Computed values

We ran transition-state theory on r2SCAN+rVV10 (no better than guessing on published processes) on the initial uptake of RuO4 with no inhibitor on bare Ru(0001) versus 4H-SiC(0001), with one H on each top Si atom (under 10 Pa of precursor) (remark: this method missed its lab check on sticking probabilities; first steps on ideal surfaces, not a film's selectivity; this approach missed its lab check on selectivity; uptake on Ru(0001) may be too high) and found that its base-10 logarithm of the ratio of the uptake rate on Ru(0001) to that on H-terminated SiC at 150 °C is 6.0, its base-10 logarithm of the ratio of the uptake rate on Ru(0001) to that on H-terminated SiC at 250 °C is 5.4 and its base-10 logarithm of the ratio of the uptake rate on Ru(0001) to that on H-terminated SiC at 350 °C is 4.9.